PBEsol predicts that the band of the symmetric Si-H stretch of SiH3 bonded to Si (one mode per cell) at the reacting site after the step Si2H6(g) → SiH3* + SiH3* (at the two atoms of one dimer (bare Si and bare C)) on otherwise H-terminated Si(001)-2×1 (2.4 nm² surface cell) (remark: the product may have lower forms) has a harmonic vibrational frequency of 2121 1/cm. HSE06 on r2SCAN+rVV10 geometries predicts that a free-standing (110) film of 6 cation layers cut from tetragonal (P42/nmc) ZrO2 (indexed on a 3.6 × 3.6 × 5.2 Å cell, with 2 × (O replaced by 2 F) on each face per 26 Å² cell) (remark: not checked against measurements; the bare film is only metastable; it may have no barrier to the lower form; only metastable) has a substitution energy per O replaced with 2 F, relative to the clean slab, with HF as reactant and H2O as by-product (negative if exothermic) of -2.594 eV and an ionisation energy minus that of the adsorbate-free film (taken from the bulk valence band edge, mean of both sides) of 0.17 eV. r2SCAN+rVV10 predicts that initially bare Ir(100), after adsorbing 13.6 O per nm² (1.18 nm² cell) has a Q_Bader (mean, before modification) of surface Ir that ends up bonded to 2 added O of -0.06 e, a q_Ir from Bader analysis, averaged over surface Ir with 2 bonded added O, after modification of 0.71 e, a pre-modification average Ir–Ir back-bond distance (bonds that remain unbroken) at surface Ir sites that bind 2 added O of 2.673 Å and a mean d(Ir–Ir) of intact back bonds, post-modification, surface Ir with 2 added O of 2.717 Å. HSE06 gives Si(Sb) in cubic GaSb (lowest formation energy configuration for each q) (remark: not checked against measurements) a ΔE^f (q = -1, EF = Ev, hydrostatic, ΔV/V0 = -1.5%) of -83 meV, a ΔE^f (q = -1, EF = Ev, hydrostatic, ΔV/V0 = +1.5%) of 79 meV, a change in defect formation energy at -2% biaxial strain in the (001) plane for charge state -1, with the Fermi level at the VBM of -212 meV, a change in defect formation energy at +2% biaxial strain in the (001) plane for charge state -1, with the Fermi level at the VBM of -21 meV, a formation energy change ΔE_form at the VBM for defect charge -1 (uniaxial stress ∥ [110], -1% strain) of -91 meV and a formation energy change ΔE_form at the VBM for defect charge -1 (uniaxial stress ∥ [110], +1% strain) of -4 meV. B3LYP-D4/C-PCM with 12 explicit outer waters predicts that [Cu(C6H8N3O2)(H2O)](aq) (trigonal planar, singlet, ligand bound by 1 amine N and 1 ring N, protonated at ring N; ligand, in any protonation state: L-histidinate) has a mean length of the bonds between Cu and the ligand's endocyclic N of 2.031 Å, an average distance from copper to the coordinated amino nitrogen of 2.055 Å, an average Cu–OH₂ bond length of 2.026 Å, a H-bond count with outer waters (solute as donor) of 3 and a hydrogen-bond number NHB (donor: outer waters, acceptor: solute) of 5. rev-vdW-DF2 gives the reaction CH3CH(CH3)OH* → CH3CH(CH3)O* + H* on Si/Ti-terminated Ti5Si3(0001) (remark: not checked against measurements; the program warned about an electronic state) a ΔrE for separately adsorbed species of -2.98 eV. rev-vdW-DF2 gives CCCHCCF2(ads) → CCCHCCF(ads) + F(ads) on Al/Cu-terminated θ-CuAl2(101) (remark: the saddle has no imaginary mode on a rigid slab) a C–F distance in the transition state, breaking bond of 1.47 Å, a Q_ads^TS (Bader, net) of -2.11 e and a ZPE correction to the forward barrier of -0.04 eV. r2SCAN molecular dynamics gives one impact of a neutral 25 eV F atom on surface-fluorinated monoclinic HfO2(-111) (F areal density 18.3 nm⁻²) (impinging along the normal, aimed 0.1 Å from the highest Hf, with the line 0.54 Å from an F atom 1.8 Å over the top and 0.10 Å from an Hf atom in the top level, surface at 0 K, depths below the host's highest atom (above it negative)) (remark: one trajectory, not a mean) a net potential-energy increase ΔEp after 25.7 fs of 2.99 eV, a net potential-energy increase ΔEp after 33.2 fs of 9.98 eV, a net potential-energy increase ΔEp after 56.8 fs of 11.02 eV, a net potential-energy increase ΔEp after 114.6 fs of 11.24 eV, a net potential-energy increase ΔEp after 142.3 fs of 9.89 eV and a net potential-energy increase ΔEp after 225.9 fs of 9.63 eV. rev-vdW-DF2//r2SCAN+rVV10 predicts that the reaction N-H* + Al(OiPr)3 → N-Al(OiPr)2* + iPrOH (first ligand exchange) on β-Si3N4(0001) with 6.0 NH2 and 6.0 NH per nm² (1.50 nm² cell) (remark: r2SCAN+rVV10 missed its lab check on barriers; the path ends above the lowest product, and the step's own rise may be far lower) has an overall activation energy (maximum energy increase from any state to any later state, including desorption) of 2.14 eV. r2SCAN predicts that an O atom (bonded to 3 In and 1 Zn; 3.65 Å from the defect) at interstitial H (charge -1; as H on metal; nearest metals Zn at 1.7 Å, Zn at 1.9 Å, In at 2.3 Å, Ga at 2.4 Å and Zn at 3.1 Å) in amorphous In-Ga-Zn oxide (In:Ga:Zn = 5:1:3) (remark: not checked against measurements; a learned potential made the glass; usually not the lowest form at this charge; without the cell's charged background, about 0.2 eV higher per unit of positive charge; with the core hole its sign may differ) has an initial-state O 1s binding energy relative to the average for oxygen in the defect-free film of -0.11 eV and a ΔEB(O 1s, initial state) with respect to the same site in the defect-free cell of 0.00 eV. B3LYP-D4/C-PCM predicts that the intermediate species in Si–O bond rupture through attack of HF2⁻ on Si(OH)2F-OSi(OH)3 (a molecular model of SiO2) in aqueous medium (no further explicit waters, etchant at 1 mol/L, associative path; at this point: adduct) has a Si(central)–O(leaving) bond length of 1.669 Å. HSE06+rVV10 on r2SCAN+rVV10 geometries predicts that Zn adatom on free-standing 1T-phase PtSe2 monolayer with a single Pt monovacancy (remark: not checked against measurements; may not be converged; a trap on the path costs more to leave; from below, a trap on the path costs more to leave; the highest hop lies on one face, not in the crossing; leaving the opening costs more) has a bottom-to-top penetration barrier (Eb) from the as-landed adsorbed state of 1.85 eV. HSE06 ΔSCF on r2SCAN geometries gives an O atom (neighbours Ga at 1.93 Å (which has 4 O), In at 2.11 Å (5 O), In at 2.21 Å (6 O), In at 2.24 Å (6 O)) in indium gallium oxide (amorphous, 3 In per 1 Ga) (undefected host, quenched structure no. 5) (remark: not checked against measurements; a learned potential made the glass) a ΔBE(O 1s) relative to the O mean in the defect-free film of 0.77 eV. r2SCAN gives Sn_Ga with added H near the a-HfO2/a-InGa3Zn2O8 interface (d_int = 1.2 Å (in a-InGa3Zn2O8, from interface #1)) (remark: one site in one model; this method missed its lab check) an O–H separation at charge state +2 of 0.979 Å, a harmonic O-H stretch wavenumber, charge state +2 of 3506 1/cm, a fundamental O-H stretch frequency (anharmonic), charge state +2 of 3274 1/cm, a harmonic ω(O-D) at charge state +2 of 2552 1/cm and a ν_anh(O-D), charge +2 of 2430 1/cm. ωB97X-V predicts that an intermediate of the gas-phase ligand exchange MoO2(acac)2 + SiH3N(CH3)2 → MoO2(N(CH3)2)(acac) + SiH3OC(CH3)(CHC(CH3)(O)) (singlet, with both the old and the new bonds; acac: acetylacetonate) has a distance between the Mo and O atoms whose bond is broken in the reaction of 2.32 Å, a Mayer bond index of the Mo-O bond that the reaction cleaves of 0.29, a distance between the Si and N atoms whose bond is broken in the reaction of 1.99 Å, a Mayer bond index of the Si-N bond that the reaction cleaves of 0.57, a r_Mo–N (bond formed during the reaction) of 2.14 Å and a molybdenum-nitrogen bond order from Mayer analysis for the bond that the reaction forms of 0.67. RPBE predicts that a Ga dangling bond back-bonded to three N atoms near the interface of SiO2 on the polar faces of Al0.25Ga0.75N (0.6 Å into the Al0.25Ga0.75N from interface 1, the metal face, (0001), of Al0.25Ga0.75N against SiO2, total charge 0, reaction: Ga• + H2O → Ga-OH + H) (remark: one path at one site in one model; the released atom ends up bonded, not free; more than one step, with one saddle converged; not checked against measurements) has an apparent reaction barrier measured from the isolated neutral dangling bond and gaseous H2O of 0.18 eV. HSE06 gives B on Al's site next to S on N's site in wurtzite AlN [P63mc] (charge 0, spin 1/2, about Cs symmetry, nucleus: Al with 4 N at 1.90 to 1.97 Å, 3.24 Å from the atom with the most spin) (remark: this charge is never the stable one; the isotropic part lacks core polarization) a principal ²⁷Al hyperfine coupling of smallest magnitude of 90.4 MHz, an intermediate-magnitude principal component of A(²⁷Al) of 90.6 MHz and a principal ²⁷Al hyperfine coupling of largest magnitude of 100 MHz. r2SCAN+rVV10 predicts that layered hexagonal phase of AlN containing magnesium at 8.33% and hafnium at 8.33% of the cation sites, constrained to stay flat (in-plane lattice fixed to that of wurtzite (0001) at 0% biaxial strain, one Al40Mg4Hf4N48 special quasirandom structure) has an effective coordination number (ECN) of N of 3.6 and an average bond length lav of N of 1.856 Å. BEEF-vdW on rev-vdW-DF2 geometries predicts that an ordered monolayer of the carboxylic acid C19H38O2 (R-COOH → RCOO* + ½ H2, R = octadecyl) on bare CoSi2(111), ending in a Si-Co-Si trilayer (2-molecule cell, 5.47 molecules/nm²) (remark: not checked against measurements) has a monolayer formation energy per molecule from the uncoated substrate and the vapor (negative values favorable) of 0.25 eV and a bare-surface work function Φ0 of 5.36 eV. r2SCAN predicts that TiSi [Pnma, orthorhombic] has a mean net Bader charge per Ti atom of 1.26 e and a mean net Bader charge per Si atom of -1.26 e. r2SCAN predicts that an O atom (bonded to 1 In, 1 Ga and 2 Zn; 1.63 Å from the defect) at an O vacancy (charge +2; the missing O was bonded to 1 Ga and 3 Zn; nearest metals Ga at 1.8 Å, Zn at 2.0 Å, Zn at 2.3 Å, Zn at 2.5 Å and Ga at 2.9 Å) in amorphous In-Ga-Zn oxide (In:Ga:Zn = 1:1:4) (remark: such values missed their lab check; a learned potential made the glass) has a ¹⁷O quadrupolar coupling constant C_Q of 1.75 MHz and a ηQ of 0.76. HSE06 predicts that tetragonal (P42/nmc) HfO2 with Ba on 3.12% of the cation sites and Ta on 6.25% of the cation sites (stress-free, one quasi-random Hf29Ta2BaO64 cell) (remark: not checked against measurements; the tetragonal cell is distorted, and is tetragonal only on average) has a pseudocubic lattice parameter, shortest axis of 5.104 Å, a bpc (apc ≤ bpc ≤ cpc) of 5.105 Å and a largest pseudocubic lattice parameter of 5.176 Å. DD-PBE0 on HSE06 geometries predicts that Fe(Ge) in rutile GeO2 (charge +1, spin 3/2, about D2h symmetry, nucleus: Ge with 6 O at 1.86 to 1.90 Å, 2.89 Å from the atom with the most spin, mean of 2 alike) has a germanium-73 quadrupole coupling constant (QCC) of 14.2 MHz and a net spin within the atom's Voronoi cell of 0.007 electrons. r2SCAN ΔSCF gives a nearest-neighbor La(Zr)–F(O) pair in zircon-type ZrSiO4 (charge 0, atom: F with 1 Si at 1.65 Å, 1 La at 2.41 Å and 1 Zr at 2.46 Å, part of the defect) (remark: such values missed their lab check, which had only other elements) a F 1s binding energy minus that of fluorine substituting for oxygen in charge state +1 of -0.33 eV, a F 1s BE shift due to initial-state effects, relative to the F-on-O defect at q = +1 of -0.42 eV and a core-hole screening contribution to the F 1s binding-energy shift with respect to substitutional F_O with charge +1 of 0.09 eV. PBEsol on HSE06 geometries gives a nearest-neighbor S(O)–Mg(Si) pair in alpha-quartz SiO2 [P3_221, trigonal] (charge +1, spin 1/2, about C1 symmetry, nucleus: O with 2 Si at 1.62 Å, 2.95 Å from the atom with the most spin) (remark: this charge is never the stable one) a ¹⁷O A_iso of -8.55 MHz, a ¹⁷O dipolar hyperfine coupling T (A∥ = a_iso + 2T) of -3.01 MHz, a nuclear quadrupole coupling constant of ¹⁷O of -5.18 MHz and a net spin within the atom's Voronoi cell of 0.023 electrons. HSE06 ΔSCF predicts that a Ga atom (bonded to 3 N at 1.97 to 2.10 Å and 1 Ga at 2.67 Å; 1.8 Å from the defect's centre; 3.9 Å into the GaN from the interface at the N face (000-1) of GaN) at an N vacancy (charge -1; 3.6 Å into the GaN from the interface at the N face (000-1) of GaN) in a stack of pseudomorphic Al0.25Ga0.75N on GaN(0001) (remark: atoms' shifts narrowly missed their lab check; one small model of the interface; the alloy is an ordered stand-in) has a Ga 2p core-level shift (CLS) from the mean binding energy inside the GaN in the absence of the defect of -0.86 eV. r2SCAN + Landauer transport predicts that cobalt substituted for silicon at the (101) twin boundary in MnP-structured NiSi (0.99 at/nm² of solute) (remark: this method missed its lab check on pure metals' clean boundaries; a lower structure may exist; what a magnetic solute adds depends strongly on the functional; may not be converged) has an additional specific resistance due to the solute of 0.66 fΩ m², a RA of 2.34 fΩ m², a mean electron reflection probability of 59.3 % and an area-normalised Landauer conductance, G/A of 0.2537 ×10¹⁵ S/m². r2SCAN+rVV10//rev-vdW-DF2 gives an adlayer of RuCp on Al/Ru-terminated RuAl(110) (supercell area of 1.77 nm²) (remark: not checked against measurements; at best metastable in rev-vdW-DF2; a forced packing, past saturation; the slab's lower magnetic state isn't used) a mean reaction energy per adsorbate for forming the adlayer from Ru(s), CH4(g) and H2(g), at 4.5 nm⁻² of 6.26 eV. HSE06 on r2SCAN geometries gives an O atom (bonded to 1 Ga and 2 Zn; 3.06 Å from the defect) at interstitial H (charge -1; as H on metal; nearest metals Zn at 1.6 Å, Zn at 1.8 Å, Ga at 2.8 Å, Zn at 2.9 Å and Zn at 2.9 Å) in gallium zinc oxide (amorphous, 1 Ga per 1 Zn) (remark: such values missed their lab check; a learned potential made the glass; usually not the lowest form at this charge) a ¹⁷O quadrupolar coupling constant C_Q of 4.75 MHz. ωB97M-V//r2SCAN+rVV10 gives the reaction In(OiPr)2* + F* + iPrOH(g) → In(OiPr)3* + HF(g) at a top In atom (originally bonded to 6 F) on (01-12) facet of InF3 (1.17 nm² supercell) (remark: not checked against measurements; a state may be metastable) an energy of reaction for ligand uptake of 0.52 eV. PBEsol on r2SCAN geometries gives Pt diffusion by exchange with a vacancy in VN [P-6m2, hexagonal] (substitutional on the N site, paired with V_N) (remark: the same calculation in r2SCAN missed its lab check; may not be converged with the cell's size; an upper bound) a diffusion activation energy at constant vacancy concentration of 2.43 eV. PBE0-D3(BJ)/SMD//B3LYP-D4 with no outer waters and a literature proton hydration energy predicts that the aqueous half-reaction [Ru(NH3)2(H2O)4]⁴⁺ + e⁻ ⇌ [Ru(NH3)2(H2O)4]³⁺ (remark: the same calculation in ωB97M-V/SMD missed its lab check; the method's mean absolute error on like measurements is 0.38 V) has an E° vs SHE of 2.64 V.